Calculated properties

With DFT-r2SCAN, we obtain for MnFeCoSi (F-43m) an interband ε2 (0.5 eV) of 28, an interband ε2 (0.75 eV) of 14, an interband ε2 (1 eV) of 6.0, an interband ε2 (1.25 eV) of 24, an interband ε2 (1.5 eV) of 26 and an interband ε2 (2 eV) of 23.
With DFT-r2SCAN, we obtain for Y<sub>2</sub>Pt<sub>3</sub>AuSn<sub>4</sub> (P-4m2) an interband ε2 (0.5 eV) of 31, an interband ε2 (0.75 eV) of 25, an interband ε2 (1 eV) of 22, an interband ε2 (1.25 eV) of 19, an interband ε2 (1.5 eV) of 15 and an interband ε2 (2 eV) of 17.
With DFT-r2SCAN, we obtain for L12 LuPt<sub>3</sub> an interband ε2 (3 eV) of 19 and an interband ε2 (5 eV) of 12.
Calculations on YSc<sub>4</sub>Al<sub>5</sub> (P4/mmm) with DFT-r2SCAN yield an interband ε2 (3 eV) of 15 and an interband ε2 (5 eV) of 5.4.